DFT results

monoclinic ZnSiPAs (Cc, #9) | DFT-LDA | calculated widest gap near the Fermi level 1.052 eV | calculated gap between filled and empty levels 1.052 eV
trigonal InScYN₃ (P3m1, #156), neutral Hᵢ defect, 24-atom simulation cell | DFT (PBE) | calculated widest gap near the Fermi level 0.932 eV | calculated gap between filled and empty levels 0.000 eV
thortveitite-type cadmium pyroarsenate, Cl_O defect (site 2 of 3), substituted fraction x = 1/21 | r2SCAN+rVV10 | calculated widest gap near the Fermi level 1.804 eV | calculated gap between filled and empty levels 0.000 eV
monoclinic ZnMgCl₄ (C2/m, #12), In_Mg defect, at +1.6% equibiaxial strain parallel to the (100) plane ({0001} in the hexagonal setting), 1 of every 6 replaced | r2SCAN+rVV10 | calculated widest gap near the Fermi level 2.949 eV | calculated gap between filled and empty levels 0.584 eV